DFT results

Q: What does r²SCAN give for a (20-1)-oriented Hf3NiGe3 surface (C2/m, monoclinic) (spin-unpolarized)?
A: The electron work function is 4.45 eV.

Task: estimate the r²SCAN result for a (101)-oriented Sc6Te2Se surface (C2/m, monoclinic).
Answer: electron work function 3.03 eV